Mn diffusion along the Σ13 (431)[-111] symmetric tilt grain boundary in fcc Cu; r2SCAN (remark: this method missed its lab check); ΔE$_{sub}$ of Mn relative to the most stable Mn state there: 0.00 eV; E(Mn_Cu + V_Cu pair) − E(most stable Mn state there): 0.13 eV; ΔE$_{int}$ for Mn (interstitial or interstitialcy, relative to the most stable Mn state there): 0.22 eV
Mn diffusion along the coincidence interface of Rh(111) with β-Si$_3$N$_4$(0001), coincidence-site match of 25:3 surface cells, θ = 30°, Si$_3$N$_4$ strain 2%, 2%; RPBE (remark: the same calculation in r2SCAN missed its lab check; an idealized interface); ΔE$_{sub}$ of Mn relative to the most stable Mn state there: 0.00 eV; E(Mn_Rh + V_Rh pair) − E(most stable Mn state there): 0.68 eV; ΔE$_{int}$ for Mn (interstitial or interstitialcy, relative to the most stable Mn state there): 0.68 eV